Calculated properties

According to ωB97M-V/SMD//B3LYP-D4 with no outer waters, [Cd(SO$_4$)(H$_2$O)$_5$]⁰(aq) (octahedral, singlet, ligand bound by 1 sulfuryl O; ligand, in any protonation state: sulfate) has a Wiberg bond order from Cd to the ligand's sulfuryl O of 0.13, a lowest Cd–H2O bond order (Wiberg) of 0.10 and a max Wiberg BO for Cd–aqua bonds of 0.11.